hybrid DFT (HSE06) run on monoclinic HfO2 [#14], O self-interstitial neighboring a substitutional W impurity at the Hf site, charge +1, spin 1/2, about C1 symmetry, nucleus: O with 2 O at 2.03 to 2.25 Å and 3 Hf at 2.11 to 2.36 Å, part of the defect and with the most spin (remark: this charge is never the stable one) finished: ¹⁷O A-tensor eigenvalue of smallest magnitude = 35.3 MHz, ¹⁷O A-tensor eigenvalue of intermediate magnitude = 35.9 MHz, ¹⁷O A-tensor eigenvalue of largest magnitude = -249 MHz, core-polarisation term of the isotropic ¹⁷O HFCC = 82.8 MHz
hybrid DFT (HSE06) run on monoclinic ZrO2 [P21/c], Ca on Zr's site, charge -1, spin 1/2, about C1 symmetry, nucleus: O with 3 Zr at 2.04 to 2.18 Å, 2.75 Å from the atom with the most spin (remark: this charge is never the stable one) finished: ¹⁷O A-tensor eigenvalue of smallest magnitude = 0.08 MHz, ¹⁷O A-tensor eigenvalue of intermediate magnitude = -0.37 MHz, ¹⁷O A-tensor eigenvalue of largest magnitude = -27.4 MHz, core-polarisation term of the isotropic ¹⁷O HFCC = 7.63 MHz